Calculated properties

| Compound | Symmetry | Method | Result |
|---|---|---|---|
| Ca₃Zn | #187 | GGA-PBEsol | elastic stiffness coefficient c33 45.66 GPa; elastic stiffness coefficient c44 9.46 GPa; polarization-averaged intraband plasma energy 3.107 eV; unscreened plasma energy in the basal plane 2.710 eV; Drude plasma frequency for light polarized along c 3.778 eV; orientationally averaged ρλ figure of merit 20.38 10⁻¹⁶ Ω m² |
| Rb3AsO4 | P63 | HSE | elastic stiffness coefficient c33 18.60 GPa; elastic stiffness coefficient c44 7.44 GPa; Poisson's ratio ν_H in the Hill approximation 0.332; isotropic aggregate V_P 2.142 km/s; transverse wave speed c_T in a polycrystalline solid 1.073 km/s; Θ_D (elastic) 119.6 K |
| BeAg₂Br₄ | #121 | GGA-PBEsol | elastic stiffness coefficient c33 28.37 GPa; elastic stiffness coefficient c44 7.95 GPa; maximum zone-centre vibrational frequency of the computational cell 483.1 cm-1; Poisson's ratio ν_H in the Hill approximation 0.373; isotropic aggregate V_P 2.291 km/s; transverse wave speed c_T in a polycrystalline solid 1.031 km/s |
| BaCdGa2Al | I-4m2 | GGA-PBEsol | elastic stiffness coefficient c33 91.71 GPa; elastic stiffness coefficient c44 50.19 GPa; Poisson's ratio ν_H in the Hill approximation 0.221; isotropic aggregate V_P 4.170 km/s; transverse wave speed c_T in a polycrystalline solid 2.496 km/s; Θ_D (elastic) 289.7 K |
| LuCoSi | P4/nmm | HISS | elastic stiffness coefficient c33 153.0 GPa; elastic stiffness coefficient c44 85.96 GPa; Poisson's ratio ν_H in the Hill approximation 0.203; isotropic aggregate V_P 5.142 km/s; transverse wave speed c_T in a polycrystalline solid 3.140 km/s; Θ_D (elastic) 407.4 K |
| Cu₂NbAs₂ | #164 | GGA-PBEsol | elastic stiffness coefficient c33 178.0 GPa; elastic stiffness coefficient c44 52.92 GPa; Poisson's ratio ν_H in the Hill approximation 0.374; isotropic aggregate V_P 4.945 km/s; transverse wave speed c_T in a polycrystalline solid 2.217 km/s; Θ_D (elastic) 296.3 K |
| TaZr₂Mo₅ | #139 | GGA-PBEsol | elastic stiffness coefficient c33 296.0 GPa; elastic stiffness coefficient c44 57.41 GPa; Poisson's ratio ν_H in the Hill approximation 0.342; isotropic aggregate V_P 5.336 km/s; transverse wave speed c_T in a polycrystalline solid 2.614 km/s; Θ_D (elastic) 341.1 K |
| Hf₅Pd | #123 | GGA-PBEsol | elastic stiffness coefficient c33 141.2 GPa; elastic stiffness coefficient c44 75.10 GPa; Poisson's ratio ν_H in the Hill approximation 0.327; isotropic aggregate V_P 3.702 km/s; transverse wave speed c_T in a polycrystalline solid 1.879 km/s; Θ_D (elastic) 230.2 K |
| CsLiZnO₂ | #119 | DFT-LDA | elastic stiffness coefficient c33 103.9 GPa; elastic stiffness coefficient c44 19.01 GPa; Poisson's ratio ν_H in the Hill approximation 0.279; isotropic aggregate V_P 4.555 km/s; transverse wave speed c_T in a polycrystalline solid 2.523 km/s; Θ_D (elastic) 346.2 K |
| Ca₂Ir₂AlSi | #99 | GGA-PBEsol | elastic stiffness coefficient c33 81.26 GPa; elastic stiffness coefficient c44 36.86 GPa; polarization-averaged intraband plasma energy 3.249 eV; unscreened plasma energy in the basal plane 3.280 eV; Drude plasma frequency for light polarized along c 3.186 eV; orientationally averaged ρλ figure of merit 20.05 10⁻¹⁶ Ω m² |
| BaLa₂SnO₆ | #146 | GGA-PBEsol | elastic stiffness coefficient c33 98.68 GPa; elastic stiffness coefficient c44 34.02 GPa; Poisson's ratio ν_H in the Hill approximation 0.347; isotropic aggregate V_P 4.825 km/s; transverse wave speed c_T in a polycrystalline solid 2.335 km/s; Θ_D (elastic) 306.2 K |
| BaMnRhP₂ | #119 | HSE | elastic stiffness coefficient c33 111.7 GPa; elastic stiffness coefficient c44 41.94 GPa; Poisson's ratio ν_H in the Hill approximation 0.242; isotropic aggregate V_P 5.152 km/s; transverse wave speed c_T in a polycrystalline solid 3.005 km/s; Θ_D (elastic) 372.8 K |
| RbMg4P2As | P4/mmm | PBEsol+D3(BJ) | elastic stiffness coefficient c33 52.14 GPa; elastic stiffness coefficient c44 12.93 GPa; Poisson's ratio ν_H in the Hill approximation 0.234 |
| Ca2Pt3Ag | R-3m | HSE | elastic stiffness coefficient c33 176.8 GPa; elastic stiffness coefficient c44 38.13 GPa; Poisson's ratio ν_H in the Hill approximation 0.319; isotropic aggregate V_P 4.037 km/s; transverse wave speed c_T in a polycrystalline solid 2.083 km/s; Θ_D (elastic) 258.3 K |
| Zn₂PtAg | #123 | GGA-PBEsol | elastic stiffness coefficient c33 162.8 GPa; elastic stiffness coefficient c44 60.03 GPa; polarization-averaged intraband plasma energy 7.227 eV; unscreened plasma energy in the basal plane 6.555 eV; Drude plasma frequency for light polarized along c 8.411 eV; orientationally averaged ρλ figure of merit 11.72 10⁻¹⁶ Ω m² |
| Y₂PtIn | #123 | GGA-PBEsol | elastic stiffness coefficient c33 87.25 GPa; elastic stiffness coefficient c44 42.10 GPa; polarization-averaged intraband plasma energy 4.182 eV; unscreened plasma energy in the basal plane 4.378 eV; Drude plasma frequency for light polarized along c 3.758 eV; orientationally averaged ρλ figure of merit 14.62 10⁻¹⁶ Ω m² |